{"formula": "ordered Mg0.5Zn0.5Se", "sg": "Cm", "case": "(10-10) biaxial strain ε = +0.8% (a {211} plane of the underlying cubic structure)", "xc": "GGA-PBEsol", "lattice constant a [Å]": 7.014, "lattice constant b [Å]": 4.112, "lattice constant c [Å]": 13.75}
{"formula": "Nb3V3GeSi2", "sg": "P-62m", "xc": "GGA-PBEsol", "energy of formation [eV per atom]": -0.55}
{"formula": "In3Ag2CuMg6Ba3", "sg": "Fmm2", "xc": "DFT-LDA", "calculated band gap [eV]": 0.00}
{"formula": "(10-10)-oriented Zn6HfSc2 surface", "sg": "P6/mmm", "case": "6.4 Å thin film", "xc": "HISS", "work function [eV]": 4.30}